DFT results

SiH3CH3 adsorbed on Ru/Si-terminated CsCl-type RuSi(110) precovered with 8.2 CH3 per nm², lateral cell area: 0.97 nm²
functional: rev-vdW-DF2
remark: the surface itself rearranges; the layer rearranges into a higher form than its reference, and a lower one may exist
shortest bond from adsorbate Si to surface Ru: 2.44 Å
shortest bond from adsorbate Si to surface Si: 2.86 Å
shortest bond from adsorbate H to surface Ru: 1.67 Å
longest C-H bond length within the adsorbate: 1.10 Å
C-Si bond length within the adsorbate: 1.89 Å
longest Si-H bond length within the adsorbate: 1.75 Å